DFT results

Within DFT-r2SCAN, Fe4Al11 [No. 2] is found to have an elastic tensor component C45 of 0.3 GPa, an elastic tensor component C46 of -12.6 GPa and an elastic tensor component C56 of 2.9 GPa. Within DFT-r2SCAN, Ti2MnRh5 [No. 55] is found to have an enthalpy of formation of -0.70 eV per atom. Within r2SCAN+rVV10 shifted to the HSE06 gap, HgZn2Se3 [No. 9] is found to have a theoretical onset–gap separation (E_onset − E_gap) of 0.04 eV, a direct absorption onset at α = 10 μm⁻¹ of 2.76 eV, a 589 nm absorption coefficient due to k-conserving transitions of 5.8 per μm and a maximum theoretical PV efficiency for a 0.5-micrometer-thick absorber (direct absorption only) of 31.0 %. Within DFT-r2SCAN, Y6Ru5In [Cmmm] is found to have a volume of 20.5 Å3/atom. Fr2CaBr2Cl2 [No. 139] was studied in r2SCAN+rVV10, where its effective mass of holes in the a–b plane equals 2.6 m0 and its hole effective mass along [001] equals 5.3 m0. Ca2AuZn4Ge3 [No. 115] was studied in DFT-r2SCAN, where its position of the reflectivity dip equals 670 nm and its R_min at the reflectivity dip equals 43 %. Within DFT-r2SCAN, B4CO4 [No. 82] is found to have a CBM effective mass of 0.55 m0. Within DFT-r2SCAN, LaTaSe3 [No. 12] is found to have a modulus of the tantalum nuclear quadrupole coupling e²Qq/h of 1213 MHz and a highest ν_NQR(Ta) of 247 MHz. Ni2PtAl [I-4m2] was studied in DFT-r2SCAN, where its 3d-projected electron count per Ni site in the occupied bands equals 8.8, its occupied Ni 3d band centre relative to EF equals -1.89 eV, its 5d-projected electron count per Pt site in the occupied bands equals 9.1, its occupied Pt 5d band centre relative to EF equals -4.20 eV, its 3p-projected electron count per Al site in the occupied bands equals 2.4 and its occupied Al 3p band centre relative to EF equals -4.46 eV. RbEu(SO4)2 [No. 15] was studied in DFT-r2SCAN, where its electron DOS effective mass equals 8.5 m0, its Nc at room temperature equals 6.2e+20 per cm³, its energy separation to the next conduction band of the same spin equals 0.00 eV, its energy separation to the opposite-spin conduction band minimum equals 3.99 eV, its mh* equals 14 m0 and its valence-band density-of-states effective mass equals 11 m0. rhombohedral BiAlO3 [R3c] was studied in r2SCAN with spin–orbit coupling, where its spin-splitting energy ΔE (VB) equals 26 meV, its conduction-band spin splitting equals 37 meV and its SOC-induced spin-splitting parameter α (conduction band) equals 0.51 eV Å. SrNbTeO6 [No. 163] was studied in DFT-r2SCAN, where its mean Bader basin volume V_Bader of Sr equals 18.1 Å³, its mean Bader basin volume V_Bader of Nb equals 9.5 Å³, its mean Bader basin volume V_Bader of Te equals 10.6 Å³ and its mean Bader basin volume V_Bader of O equals 15.9 Å³.